A neutral Sb-site vacancy in CuSnSb₂ (space group I4̄2d) (32-site supercell) was studied in PBEsol, where its maximum displacement of a host atom from its unrelaxed position equals 1.040 Å.
Within r2SCAN, a neutral Rh-site vacancy in TiRh₂Al (space group I4/mmm) (32-site supercell) is found to have a maximum displacement of a host atom from its unrelaxed position of 0.093 Å.
Neutral interstitial Se in LiHSe (space group Cc) (72-site supercell) was studied in HSE06, where its maximum displacement of a host atom from its unrelaxed position equals 1.555 Å.
Within r2SCAN, a neutral interstitial Ne atom in K₄Ta₃BiO₁₂ (space group Im3̄m) (40-site supercell) is found to have a maximum displacement of a host atom from its unrelaxed position of 0.294 Å.
A neutral Zn interstitial in Cd5ZnS5Te (space group P3m1) (36-atom cell) was studied in r2SCAN, where its maximum displacement of a host atom from its unrelaxed position equals 0.238 Å.
A neutral interstitial C atom in Zr₂NiAu₃Al₂ (space group P3m1) (32-site supercell) was studied in r2SCAN, where its maximum displacement of a host atom from its unrelaxed position equals 0.220 Å.
A neutral Ba interstitial in BaNb2O6 (space group C2/m) (27-atom cell) was studied in r2SCAN, where its maximum displacement of a host atom from its unrelaxed position equals 0.962 Å.
Within r2SCAN, neutral interstitial Ca in SrCa₃Pd₄ (space group P4/mmm) (32-site supercell) is found to have a maximum displacement of a host atom from its unrelaxed position of 1.320 Å.
A neutral interstitial C atom in Bi₄As₃ (space group R3̄m) (28-site supercell) was studied in r2SCAN, where its maximum displacement of a host atom from its unrelaxed position equals 0.743 Å.
Within HSE06, a neutral O-site vacancy (next to 2 Hf) in SrSnHf₂O₆ (space group R3) (30-site supercell) is found to have a maximum displacement of a host atom from its unrelaxed position of 0.645 Å.
Within r2SCAN, neutral interstitial C in Ta₃MoC₂ (space group P3m1) (24-site supercell) is found to have a maximum displacement of a host atom from its unrelaxed position of 0.131 Å.
Within r2SCAN, a neutral Mg interstitial in BaMg6Zn4 (space group P-6m2) (33-atom cell) is found to have a maximum displacement of a host atom from its unrelaxed position of 2.284 Å.
A neutral interstitial C atom in Sc₃Pd₁₂Sb (space group P4/mmm) (32-site supercell) was studied in r2SCAN, where its maximum displacement of a host atom from its unrelaxed position equals 0.216 Å.
A neutral H interstitial in SrPtGa6 (space group P4/mmm) (32-atom cell) was studied in r2SCAN, where its maximum displacement of a host atom from its unrelaxed position equals 0.342 Å.
Neutral interstitial Cu in RuCu₃Al₆ (space group P3m1) (40-site supercell) was studied in r2SCAN, where its maximum displacement of a host atom from its unrelaxed position equals 0.363 Å.
A neutral Ba interstitial in Ba3ScRu2O9 (space group P-3m1) (30-atom cell) was studied in r2SCAN, where its maximum displacement of a host atom from its unrelaxed position equals 0.803 Å.
Within HSE06, a neutral interstitial H atom in BaSrSe₂O₆ (space group R3̄) (30-site supercell) is found to have a maximum displacement of a host atom from its unrelaxed position of 0.750 Å.
A neutral Sr vacancy in Sr4Au3Bi (space group I4/mmm) (32-atom cell) was studied in r2SCAN, where its maximum displacement of a host atom from its unrelaxed position equals 0.974 Å.
Neutral interstitial Ca in CaLaPt₄Sn₂ (space group P6̄m2) (32-site supercell) was studied in r2SCAN, where its maximum displacement of a host atom from its unrelaxed position equals 0.629 Å.
Within r2SCAN, a neutral interstitial N atom in Ag₂Cu (space group P4/mmm) (24-site supercell) is found to have a maximum displacement of a host atom from its unrelaxed position of 0.500 Å.
Neutral interstitial Ru in hcp Ru (space group P6₃/mmc) (36-site supercell) was studied in r2SCAN, where its maximum displacement of a host atom from its unrelaxed position equals 0.368 Å.
A neutral Al-site vacancy in Ba₄Au₃Al (space group Pmm2) (32-site supercell) was studied in r2SCAN, where its maximum displacement of a host atom from its unrelaxed position equals 0.389 Å.
Neutral interstitial O in AgSO₄ (space group P1̄) (36-site supercell) was studied in r2SCAN, where its maximum displacement of a host atom from its unrelaxed position equals 0.760 Å.
Within r2SCAN, a neutral H interstitial in RhNiCu6 (space group P4/mmm) (32-atom cell) is found to have a maximum displacement of a host atom from its unrelaxed position of 0.077 Å.